DFT results

N_O defect in a-In-Ga-O (In/Ga = 3/1), O site, original bond lengths 1.85 Å (Ga) and 2.17, 2.31, 2.32 Å (In), Fermi energy at the CBM, relative to ½N₂ and ½O₂ / DFT-HSE06 (remark: a learned potential made the glass; not checked against measurements, and a related check on crystals missed; one site in one model; includes a lasting rearrangement of the glass) / formation energy in charge state +1 5.09 eV
aqueous oxidation of the Si-Si bond of SiH3-SiH3 (a cluster model of silicon) by H2O2 with NH3, stepwise oxidation mechanism, with 3 additional explicit waters, etchant as a preformed complex at 1 M / ωB97M-V/SMD//B3LYP-D4 (remark: this method missed its lab check) / Gibbs energy change ΔG for forming the prereaction complex from the separated reactants at 25 °C 31.1 kJ/mol / ΔG_TS1 relative to the sum of the isolated reactants (Si–O bond making, T = 25 °C) 59.3 kJ/mol / ΔG of the adduct intermediate with respect to the separate reactants at 25 °C 53.2 kJ/mol / Gibbs free energy of TS2 (Si–O bond formation, Si–Si and O–O bond cleavage) relative to the separated reactants at 25 °C 86.2 kJ/mol / relative free energy of the product complex (PC) at 25 °C, with the sum of the isolated reactants set to zero -474.0 kJ/mol
an adlayer of NH on Al/Ru-terminated RuAl(110), 1.01 nm² cell / rev-vdW-DF2 / work function Φ at 12.8 nm⁻² 3.04 eV / Δq_Bader per adsorbate (mean, negative for electron gain) at 12.8 nm⁻² -1.07 e
bare Mo(110) slab, C atom (in C6H5CoO; bonded to H, 2 C and Co; one of 5 alike) of the adsorbed product of the step CoCp(CO)2 → Co(C5H5)(CO)* + CO*, areal coverage of 0.89 per square nanometer / PBEsol ΔSCF on r2SCAN+rVV10 geometries (remark: its lab check passed, but had no case like this; the product may have lower forms) / C 1s BE (vs. EF, one-point calibration to experiment) 284.71 eV